Calculated properties

According to DFT (LDA), the (11-20) surface of IrKF6 [R-3m] (11.4 Å film) (remark: doubtful: it includes the strain energy of another functional's geometry) has an E_surf of 0.2 J/m². According to MACE-MPA-0 (machine-learned potential), the (11-20) surface of Al2SrAs2 [P63/mmc] (6.0 Å film) has an E_surf of 0.6 J/m².